formula & symmetry & system & method & remark & ionization potential [eV] \\
\hline
CsCl₂ (cesium chloride) & I4/mmm & (100) slab, 9.4 Å film & DFT-HSE06 & - & 6.52 \\
NaRuBi2O6 & P21/c & (001) surface, 8.0 Å film & DFT-HSE06 & not the ground state & 5.26 \\
Ga2SeTe2 & Cc & (010) surface, 10.5 Å film & DFT-r2SCAN & - & 5.34 \\
BaZnCl4 & Pbcn & (001) surface, 10.2 Å film & DFT-PBEsol & - & 7.72 \\
ordered Hg₀.₈Zn₀.₂S & I-4m2 & (100) slab, 6.1 Å film & DFT (LDA) & - & 5.71 \\
Pb₂CdS₃ (lead cadmium sulfide) & Immm & (001) slab, 12.1 Å film & MGGAC & - & 4.98 \\
Y₂CrMnO₆ (yttrium chromium manganese oxide) & P2₁/c & (010) slab, 11.3 Å film & HSEsol & not the ground state & 5.89 \\
Al₂As₂BP & P3m1 & (11-20) slab, 3.7 Å film & DFT (LDA) & - & 5.15 \\